First-principles data

With DFT (PBEsol), we obtain for the (110) surface of cubic Hf2C [Fd-3m, no. 227] (8.1 Å slab) a WF of 3.45 eV.

With HISS, we obtain for the (100) surface of orthorhombic Ba6Mg5Ag [Cmmm, no. 65] (9.0 Å slab) a WF of 2.50 eV.

Calculations on the (110) surface of tetragonal MoNiCu2 [P4mm, no. 99] (3.7 Å slab) with DFT-LDA yield a WF of 4.88 eV.

Calculations on the (11-20) surface of rhombohedral MgLaSc2Pd4 [R-3m, no. 166] (6.8 Å slab) with HSE06 hybrid DFT yield a WF of 3.49 eV.